Simulation summary

| crystal | case | method | remark | E(0/-1) − E$_V$, with E$_V$ of GaN [eV] |
|---|---|---|---|---|
| an N dangling bond (backed by three Ga) with added F near the interface of Al2O3 on GaN(0001) | 1.3 Å into the GaN from interface 2, the N face, (000-1), of GaN against Al2O3 | HISS | one site in one model; a lower structure may be missing; the passivant doesn't stay bonded at the defect; the defect moves or rebonds away from this site; the same calculation in HSE06 missed its lab check | 1.52 |